DFT results

[r2SCAN+rVV10] non-crystalline SiCN hydrogenated to 39 at.% H (cell formula Si36N22C28H54), reaction Si-C + H2S → Si-SH + H-C of one molecule with one Si-C bond, product of attack on Si (linked to 1 N, 3 C) with C leaving (linked to 1 H, 3 Si, at 104°/110°/121° to the bond), for one representative linkage of 1.9 Å (remark: the glass is a bond-switching model): q_Bader(attacked Si) = 2.71 e, leaving C Bader charge = -1.35 e, Bader charge on the S atom of the molecule = -0.70 e, QTAIM charge of the transferred H atom = -0.12 e
[r2SCAN+rVV10] SiO2 with an amorphous structure, reaction Si-O + HBr → Si-Br + H-O of one molecule with one Si-O bond, product state for one 1.63 Å Si–O bond chosen for a low-energy transition state, attacked Si bonded to 4 O, leaving O bonded to 2 Si with a bond angle of 122° (remark: a learned potential made the glass): q_Bader(attacked Si) = 3.13 e, leaving O Bader charge = -1.47 e, Bader charge on the Br atom of the molecule = -0.67 e, QTAIM charge of the transferred H atom = 0.66 e
[r2SCAN+rVV10] organosilicate glass (SiCOH) with one methyl group to each Si (modelled as Si22C22O33H66), reaction Si-CH3 + HCl → Si-Cl + CH4 of one molecule with one Si-CH3 bond, at one 1.84 Å bond picked as typical, with the attacked Si bonded to 3 O and 1 C, and the leaving C to 3 H and 1 Si at angles of 111°, 111° and 111° to the bond, in the product (remark: the glass is a bond-switching model): q_Bader(attacked Si) = 3.19 e, Bader charge on the Cl atom of the molecule = -0.77 e
[r2SCAN+rVV10] amorphous carbon-doped silicon oxide (SiCOH) with a methyl/Si molar ratio of two thirds (represented by Si27C18O45H54), reaction Si-O + NH3 → Si-NH2 + H-O of one molecule with one Si-O bond, transition state of the attack on Si with 3 O and 1 C neighbours, at one 1.64 Å bond chosen for a low-lying TS, the departing O joined to 2 Si at 130° to the bond (remark: the glass is a bond-switching model): q_Bader(attacked Si) = 3.13 e, leaving O Bader charge = -1.55 e, Bader charge on the N atom of the molecule = -1.47 e, QTAIM charge of the transferred H atom = 0.56 e
[r2SCAN+rVV10] amorphous Si40O40N18C10H14 cell representing SiOCN with 11 at.% H, reaction Si-N + NH3 → Si-NH2 + H-N of one molecule with one Si-N bond, at one 1.77 Å bond picked as typical, with the attacked Si bonded to 1 O and 3 N, and the leaving N to 3 Si at angles of 119° and 122° to the bond, in the product (remark: the glass is a bond-switching model): q_Bader(attacked Si) = 3.10 e, leaving N Bader charge = -1.98 e, Bader charge on the N atom of the molecule = -1.60 e, QTAIM charge of the transferred H atom = 0.45 e
[r2SCAN+rVV10] amorphous hydrogenated silicon carbide (a-SiC:H) containing 42 at.% hydrogen (Si40C44H60 model), reaction Si-Si + HCl → Si-Cl + H-Si of one molecule with one Si-Si bond, at one 2.39 Å bond picked as typical, with the attacked Si bonded to 1 H, 2 C and 1 Si, and the leaving Si to 2 C and 2 Si at angles of 95°, 115° and 130° to the bond, in the product (remark: the glass is a bond-switching model): q_Bader(attacked Si) = 2.78 e, leaving Si Bader charge = 2.12 e, Bader charge on the Cl atom of the molecule = -0.78 e, QTAIM charge of the transferred H atom = -0.66 e
[r2SCAN+rVV10] amorphous silicon oxycarbide with 9% C and no H (modelled as Si42C10O64), reaction Si-C + H2O → Si-OH + H-C of one molecule with one Si-C bond, at one 1.87 Å bond picked as typical, with the attacked Si bonded to 2 O and 2 C, and the leaving C to 4 Si at angles of 101°, 105° and 127° to the bond, before the molecule comes (remark: the glass is a bond-switching model): q_Bader(attacked Si) = 3.01 e, leaving C Bader charge = -2.78 e
[r2SCAN+rVV10] amorphous SiO2 with one OH group per six Si atoms (Si36O75H6 model), reaction Si-O + NH3 → Si-NH2 + H-O of one molecule with one Si-O bond, prior to exposure to the molecule, single site chosen for low TS energy: bond length 1.64 Å, attacked Si bound to 4 O, leaving O bound to 2 Si at 120° to the bond (remark: the glass is a bond-switching model): q_Bader(attacked Si) = 3.26 e, leaving O Bader charge = -1.62 e
[r2SCAN+rVV10] PSG with a 1:8 P:Si atomic ratio (modeled as Si32P4O74), reaction Si-O + H2O → Si-OH + H-O of one molecule with one Si-O bond, transition state for attack on a representative 1.62 Å Si–O bond, attacked Si coordinated by 4 O, leaving O by 2 Si at 137° to that bond (remark: the glass is a bond-switching model): q_Bader(attacked Si) = 3.25 e, leaving O Bader charge = -1.54 e, Bader charge on the O atom of the molecule = -1.40 e, QTAIM charge of the transferred H atom = 0.66 e